Simulation summary

Calculations on the reaction In* + 3 F* + pyridine(g) → In vacancy + InF3(py)(g) (py = pyridine) at a top In atom (originally bonded to 3 O and 3 F) on fluorinated (111) facet of bixbyite In2O3 carrying 3.4 F per square nanometre (1.78 nm² cell) with RPBE//r2SCAN+rVV10 (remark: not checked against measurements) yield an energy of the overall reaction per atom removed of 2.67 eV. Calculations on the reaction Al* + 3 F* + 3 Zn(C2H5)2(g) → Al(C2H5)3(g) + 3 ZnF(C2H5)(g) at the added Al atom (originally bonded to 5 F) on α-AlF3 (01-12) surface with one additional AlF3 unit on it (1.92 nm² cell) with rev-vdW-DF2//r2SCAN+rVV10 (remark: r2SCAN+rVV10 missed its lab check on which materials etch) yield an energy of the overall reaction per atom removed of 5.04 eV. With HSE06-D3(BJ)//r2SCAN+rVV10, we obtain for the reaction Hf* + 4 F* + 4 HBr(g) → Hf vacancy + HfBr4(g) + 4 HF(g) at a top Hf atom (originally bonded to 5 F and 1 O) on a-HfO2 with 6.7 F/nm² (1.19 nm² cell) (remark: r2SCAN+rVV10 missed its lab check on which materials etch; one patch of a glass that a learned potential made; the surface is metastable, as it has a lower form) an energy of the overall reaction per atom removed of 4.39 eV. With HSE06-D3(BJ)//r2SCAN+rVV10, we obtain for the reaction Ga* + 3 F* + 3 SiCl4(g) → Ga vacancy + GaCl3(g) + 3 SiFCl3(g) at a top Ga atom (originally bonded to 6 F) on sixfold-coordinated site on GaF3(01-12) (2.01 nm² cell) (remark: r2SCAN+rVV10 missed its lab check on which materials etch) an energy of the overall reaction per atom removed of 1.46 eV. Calculations on the reaction Cu* + I* + pyridine(g) → Cu vacancy + CuI(py)(g) (py = pyridine) at a top Cu atom (originally bonded to 3 I) on CuI(110) (1.52 nm² cell) with HSE06-D3(BJ)//r2SCAN+rVV10 (remark: not checked against measurements; includes a rearrangement of the surface; the vacancy's form may be peculiar to r2SCAN+rVV10) yield an energy of the overall reaction per atom removed of 2.58 eV. With rev-vdW-DF2//r2SCAN+rVV10, we obtain for the reaction Sc* + 3 F* + Hacac(g) → Sc vacancy + ScF2(acac)(g) + HF(g) at a top Sc atom (originally bonded to 5 F) on ScF3(100) at its fivefold site (1.62 nm² cell) (remark: r2SCAN+rVV10 missed its lab check on which materials etch; the vacancy's form may be peculiar to r2SCAN+rVV10) an energy of the overall reaction per atom removed of 4.23 eV. With RPBE//r2SCAN+rVV10, we obtain for the reaction Ni* + 2 F* + HCl(g) → Ni vacancy + NiFCl(g) + HF(g) at a top Ni atom (originally bonded to 5 F) on NiF2(110) (1.20 nm² cell) (remark: r2SCAN+rVV10 missed its lab check on which materials etch) an energy of the overall reaction per atom removed of 2.15 eV. Calculations on the reaction Zn* + 2 F* + 2 Sn(acac)2(g) → Zn vacancy + Zn(acac)2(g) + 2 SnF(acac)(g) at a top Zn atom (originally bonded to 5 F) on ZnF2(110) (1.65 nm² cell) with rev-vdW-DF2//r2SCAN+rVV10 (remark: r2SCAN+rVV10 missed its lab check on which materials etch) yield an energy of the overall reaction per atom removed of 1.78 eV. With RPBE//r2SCAN+rVV10, we obtain for the reaction Hf* + 4 F* + 3 H2(g) → Hf vacancy + HfH3F(g) + 3 HF(g) at a top Hf atom (originally bonded to 6 F) on a-HfF4 (1.39 nm² cell) (remark: r2SCAN+rVV10 missed its lab check on which materials etch; one site of one small amorphous model) an energy of the overall reaction per atom removed of 7.19 eV. With RPBE//r2SCAN+rVV10, we obtain for the etch reaction MgCl2(s) + 2 HNMe2(g) → Mg(NMe2)2(g) + 2 HCl(g) of MgCl2 in its bulk form (space group R-3m) (remark: only r2SCAN+rVV10 has a lab check's verdict) an energy of the overall reaction per atom removed of 4.75 eV. Calculations on the etch reaction LaF3(s) + CH3COOH(g) → LaF2(CH3COO)(g) + HF(g) of LaF3 in its bulk form (space group P-3c1) with rev-vdW-DF2//r2SCAN+rVV10 (remark: only r2SCAN+rVV10 has a lab check's verdict) yield an energy of the overall reaction per atom removed of 3.77 eV. With RPBE//r2SCAN+rVV10, we obtain for the reaction Zr* + 4 F* + 4 HCl(g) → Zr vacancy + ZrCl4(g) + 4 HF(g) at a top Zr atom (originally bonded to 6 F) on β-ZrF4 (-111) surface (1.80 nm² cell) (remark: r2SCAN+rVV10 missed its lab check on which materials etch) an energy of the overall reaction per atom removed of 1.49 eV. Calculations on the reaction Hf* + 4 F* + 3 CF3COOH(g) → Hf vacancy + HfF(CF3COO)3(g) + 3 HF(g) at a top Hf atom (originally bonded to 6 F) on HfF4(100) (1.52 nm² cell) with rev-vdW-DF2//r2SCAN+rVV10 (remark: r2SCAN+rVV10 missed its lab check on which materials etch) yield an energy of the overall reaction per atom removed of 3.36 eV. With rev-vdW-DF2//r2SCAN+rVV10, we obtain for the reaction Y* + 3 F* + 2 SiCl4(g) → Y vacancy + YFCl2(g) + 2 SiFCl3(g) at a top Y atom (originally bonded to 3 O and 3 F) on fluorinated (111) facet of bixbyite Y2O3 carrying 3.1 F per square nanometre (1.94 nm² cell) (remark: r2SCAN+rVV10 missed its lab check on which materials etch) an energy of the overall reaction per atom removed of 7.08 eV. With rev-vdW-DF2//r2SCAN+rVV10, we obtain for the reaction Sn* + 4 F* + 2 Hacac(g) → Sn vacancy + SnF2(acac)2(g) + 2 HF(g) at a top Sn atom (originally bonded to 5 O and 1 F) on fluorinated rutile SnO2(110), with 9.3 F per nm² (1.29 nm² cell) (remark: r2SCAN+rVV10 missed its lab check on which materials etch; sensitive to the slab's thickness) an energy of the overall reaction per atom removed of 3.93 eV. Calculations on the reaction Al* + 3 F* + PMe3(g) → Al vacancy + AlF3(PMe3)(g) at a top Al atom (originally bonded to 4 F and 2 O) on a-AlOF (in a rebuilt form of the surface, 1.39 nm² cell) with r2SCAN+rVV10 (remark: not checked against measurements; one site of one small amorphous model) yield an energy of the overall reaction per atom removed of 3.91 eV. With r2SCAN+rVV10, we obtain for the reaction Zn* + 2 F* + Hacac(g) → Zn vacancy + ZnF(acac)(g) + HF(g) at a top Zn atom (originally bonded to 4 F and 1 O) on fluorinated wurtzite ZnO(10-10) with 11.9 F/nm² (1.34 nm² cell) (remark: this method missed its lab check on which materials etch; the surface is metastable, as it has a lower form) an energy of the overall reaction per atom removed of 2.22 eV. With rev-vdW-DF2//r2SCAN+rVV10, we obtain for the reaction Ga* + 3 F* + 2 PMe3(g) → Ga vacancy + GaF3(PMe3)2(g) at a top Ga atom (originally bonded to 3 F and 2 O) on fluorinated β-Ga2O3(010), with 11.6 F per nm² (1.37 nm² cell) (remark: not checked against measurements; the surface is metastable, as it has a lower form) an energy of the overall reaction per atom removed of 1.66 eV. Calculations on the reaction Ni* + 2 Cl* + 2 CNCH3(g) → Ni vacancy + NiCl2(CNCH3)2(g) at a top Ni atom (originally bonded to 5 Cl) on NiCl2(10-14) (1.44 nm² cell) with rev-vdW-DF2//r2SCAN+rVV10 (remark: not checked against measurements; another spin state is close in energy) yield an energy of the overall reaction per atom removed of -0.34 eV. With r2SCAN+rVV10, we obtain for the reaction Al* + 3 F* + 2 CH3OH(g) → Al vacancy + AlF(OCH3)2(g) + 2 HF(g) at a top Al atom (originally bonded to 3 O and 3 F) on fluorinated α-Al2O3(0001), with 15.3 F per nm² (1.37 nm² cell) (remark: this method missed its lab check on which materials etch) an energy of the overall reaction per atom removed of 5.86 eV. Calculations on the reaction In* + 3 F* + TMEDA(g) → In vacancy + InF3(TMEDA)(g) (TMEDA = tetramethylethylenediamine) at a top In atom (originally bonded to 6 F) on InF3(01-12) (1.17 nm² cell) with r2SCAN+rVV10 (remark: not checked against measurements) yield an energy of the overall reaction per atom removed of 2.53 eV. With HSE06-D3(BJ)//r2SCAN+rVV10, we obtain for the etch reaction MnCl2(s) + CH4(g) → MnCl(CH3)(g) + HCl(g) of MnCl2 in its bulk form (space group R-3m) (remark: only r2SCAN+rVV10 has a lab check's verdict) an energy of the overall reaction per atom removed of 4.44 eV. Calculations on the reaction Cu* + HCOOH(g) → Cu vacancy holding 1 H + Cu(HCOO)(g) at a top Cu atom (originally bonded to 1 O) on clean Cu2O(111) slab (1.24 nm² cell) with HSE06-D3(BJ)//r2SCAN+rVV10 (remark: r2SCAN+rVV10 missed its lab check on which materials etch; its electronic state is in doubt) yield an energy of the overall reaction per atom removed of 3.03 eV. With r2SCAN+rVV10, we obtain for the etch reaction CuCl2(s) + 2 N2H4(g) → CuCl2(N2H4)2(g) of CuCl2 in its bulk form (space group C2/m) an energy of the overall reaction per atom removed of -0.70 eV. Calculations on the etch reaction ZnCl2(s) + 2 HCOOH(g) → Zn(HCOO)2(g) + 2 HCl(g) of bulk ZnCl2 (space group Pna21) with ωB97M-V//r2SCAN+rVV10 (remark: only r2SCAN+rVV10 has a lab check's verdict) yield an energy of the overall reaction per atom removed of 2.41 eV. Calculations on the etch reaction Cu(s) + HCl(g) + NH3(g) → CuCl(NH3)(g) + 0.5 H2(g) of bulk-phase Cu (space group Fm-3m) with rev-vdW-DF2//r2SCAN+rVV10 (remark: only r2SCAN+rVV10 has a lab check's verdict) yield an energy of the overall reaction per atom removed of 0.16 eV. With HSE06-D3(BJ)//r2SCAN+rVV10, we obtain for the reaction Ti* + 4 F* + 3 Al(CH3)3(g) → Ti vacancy + TiF(CH3)3(g) + 3 AlF(CH3)2(g) at a top Ti atom (originally bonded to 4 O and 2 F) on (101) facet of anatase TiO2, fluorinated with 10.3 F per nm² (1.16 nm² cell) (remark: r2SCAN+rVV10 missed its lab check on which materials etch) an energy of the overall reaction per atom removed of 3.92 eV. Calculations on the reaction Sn* + 4 F* + pyridine(g) → Sn vacancy + SnF4(py)(g) (py = pyridine) at a top Sn atom (originally bonded to 6 F) on SnF4(001) (1.65 nm² cell) with rev-vdW-DF2//r2SCAN+rVV10 (remark: not checked against measurements) yield an energy of the overall reaction per atom removed of 1.99 eV. With rev-vdW-DF2//r2SCAN+rVV10, we obtain for the reaction Mg* + 2 F* + SiCl4(g) → Mg vacancy + MgFCl(g) + SiFCl3(g) at a top Mg atom (originally bonded to 5 F) on MgF2(110) (1.58 nm² cell) (remark: r2SCAN+rVV10 missed its lab check on which materials etch) an energy of the overall reaction per atom removed of 4.80 eV. With ωB97M-V//r2SCAN+rVV10, we obtain for the etch reaction MgO(s) + 2 HCl(g) + CO(g) → MgCl2(CO)(g) + H2O(g) of MgO in its bulk form (space group Fm-3m) (remark: only r2SCAN+rVV10 has a lab check's verdict) an energy of the overall reaction per atom removed of 1.07 eV. Calculations on the reaction Li* + F* + HCl(g) → Li vacancy + LiCl(g) + HF(g) at a top Li atom (originally bonded to 5 F) on LiF(100) (1.18 nm² cell) with rev-vdW-DF2//r2SCAN+rVV10 (remark: r2SCAN+rVV10 missed its lab check on which materials etch) yield an energy of the overall reaction per atom removed of 3.51 eV. With ωB97M-V//r2SCAN+rVV10, we obtain for the reaction Zr* + 4 F* + 2 SiCl4(g) → Zr vacancy + ZrF2Cl2(g) + 2 SiFCl3(g) at a top Zr atom (originally bonded to already come out onto the surface, 6.4 Å from its site, and has 6 F) on surface-fluorinated monoclinic ZrO2(-111) (F coverage: 18.0 atoms/nm²) (in a rebuilt form of the surface, 1.33 nm² cell) (remark: r2SCAN+rVV10 missed its lab check on which materials etch; the surface has many rebuilt forms, and lower ones may exist; the surface is metastable, as it has a lower form) an energy of the overall reaction per atom removed of 1.93 eV.